DFT-LDA predicts that a bilayer of WSSe (Se-W-S from the bottom) on WSSe (S-W-Se from the bottom) midway between AbA BcB and AbA CaC stacking (sites labeled bottom to top, uppercase for anions, external vertical electric field D/ε0, upward taken as positive, frozen geometry) (remark: not checked against measurements) has a total energy minus that of AbA BcB stacking in an applied vertical field of -2 V/nm of 16.53 meV per unit cell, a total energy minus that of AbA BcB stacking in an applied vertical field of -1 V/nm of 16.31 meV per unit cell, a total energy minus that of AbA BcB stacking in an applied vertical field of -0.4 V/nm of 16.18 meV per unit cell, a total energy minus that of AbA BcB stacking in an applied vertical field of 0 V/nm of 16.08 meV per unit cell, a total energy minus that of AbA BcB stacking in an applied vertical field of 0.4 V/nm of 15.98 meV per unit cell and a total energy minus that of AbA BcB stacking in an applied vertical field of 1 V/nm of 15.84 meV per unit cell.